* Sr2RuRhSi2 (P-4m2): DFT (r2SCAN) DOS at the Fermi level 0.41 per eV per atom
* Mg14GaSb (Amm2, #38): DFT (r2SCAN) DOS at the Fermi level 0.33 per eV per atom
* Co2RhSe6 (C2/m, #12): DFT (r2SCAN) DOS at the Fermi level 0.22 per eV per atom
* Hf3Cu2Al7 (R-3m, #166): DFT (r2SCAN) DOS at the Fermi level 0.39 per eV per atom
* LiNi4Al3 (P4/mmm, #123): DFT (r2SCAN) DOS at the Fermi level 0.40 per eV per atom
* Zr2V4Si3C3 (C2/c, #15): DFT (r2SCAN) DOS at the Fermi level 0.67 per eV per atom
* YInGa2 (P4/mmm, #123): DFT (r2SCAN) DOS at the Fermi level 0.37 per eV per atom
* SrAu2InGa (I-4m2): DFT (r2SCAN) DOS at the Fermi level 0.48 per eV per atom